Simulation summary

| formula | system | method | remark | result |
|---|---|---|---|---|
| Cl adatom defect in free-standing monolayer SnO | - | HSE06 | such sites, shapes and spins missed their lab check | overall spin moment when the charge is -2 1 Bohr magnetons; shortest Cl–Sn bond length, charge state -2 2.59 Å; h_Cl above the outer atomic plane (q = -2) 1.92 Å; atomic charge of Cl by Bader partitioning, total charge -2 -0.76 e |
| CH3N(CH2)CHC(CH2)O(ads) → CH3N(CH)CHC(CH2)O(ads) + H(ads) on NiSi(010) (Ni/Si termination, b < a < c) | - | rev-vdW-DF2 | not checked against measurements | reaction energy with each species adsorbed separately 0.36 eV |
| unfunctionalized (0001) face of hexagonal La2O3 | surface O atom (bonded to 3 La, and to N of the adsorbate; 0.6 Å above the adsorbate-free surface's top heavy atom) beside reacted NF3 (split into NO (with O from the slab, on La and O) and 3 × F (on La)), adsorbed at a surface density of 0.83 × 10¹⁴ per cm² | r²SCAN ΔSCF on r²SCAN+rVV10 geometries | its lab check passed, but had no case like this; the substrate's O line converged slowly; other products may be lower | O 1s BE shift from the substrate line (initial-state part only) 2.75 eV |
| CH2 on CO-precovered Mo(110) (12.5 CO/nm²) | supercell area of 1.12 nm² | RPBE//rev-vdW-DF2 | the same calculation in rev-vdW-DF2 missed its lab check on clean surfaces | energy of formation from CH4(g) and H2(g) 2.09 eV; change in E_ads with respect to the pristine surface (positive = less strongly bound) 1.38 eV |
| WCl5/α-cristobalite SiO2(101) with 4.9 Si–CH3 nm⁻² | coverage 0.61 per nm², reacted: split into WCH3Cl4 (with CH3 from the surface, unbound) and Cl (on Si), 1 W-Cl bond opened | rev-vdW-DF2//r²SCAN+rVV10 | not checked against measurements; other products may be lower | reactive chemisorption energy, gas-phase reference (negative = exothermic) -0.29 eV |
| unsupported w-ZnO(0001) film (P6_3mc, 6 cation layers) | (2×2) cell, NH2⁻(ads) on the (+) face, H⁺(ads) on the (−) face, 1 of each per 36 Å² | r²SCAN+rVV10 | not checked against measurements | mean QTAIM charge of the cations in cation plane 1 from the surface at the positive end of the polarization 1.22 e; mean QTAIM charge of the cations in cation plane 2 from the surface at the positive end of the polarization 1.26 e; mean QTAIM charge of the cations in cation plane 3 from the surface at the positive end of the polarization 1.27 e; mean QTAIM charge of the cations in cation plane 4 from the surface at the positive end of the polarization 1.27 e; mean QTAIM charge of the cations in cation plane 5 from the surface at the positive end of the polarization 1.27 e; mean QTAIM charge of the cations in cation plane 6 from the surface at the positive end of the polarization 1.29 e |
| H2O on C2H5-precovered Ru(0001) (5.9 C2H5/nm²) | supercell area of 1.02 nm² | optB88-vdW//rev-vdW-DF2 | the same calculation in rev-vdW-DF2 missed its lab check on clean surfaces | chemisorption or physisorption energy (negative if bound) -0.24 eV |
| orthorhombic Pca2₁ ZrO2 | (011) film, +1% biaxial strain, homogeneous switching via Pbcm with O crossing the cation planes | r2SCAN | not checked against measurements | switching barrier Eb 145.4 meV per formula unit; spontaneous polarization Ps (half the switched charge along c) 69.6 μC cm⁻² |